The recoil ejection of Br from the surface of Si(100)-(2×1):H surface (one H per dimer atom) after substitution of Br for H at 6.8 sites/nm² (single recoil event of 4.862 eV, outermost Br knocked outward at 0° to the surface normal, 1 Br-Si bond to the substrate, 1.18 nm² supercell at 0 K) was studied in r2SCAN molecular dynamics, where its greatest force pulling the Br back equals 2.36 eV/Å, its rise of the Br at the greatest force equals 0.71 Å, its angle of its flight from the normal (as the Br comes clear) equals 18 degrees, its kinetic energy of its lateral motion (as the Br comes clear) equals 0.05 eV, its kinetic energy of the slab (as the Br comes clear) equals 0.67 eV and its largest displacement in the slab (as the Br comes clear) equals 0.34 Å.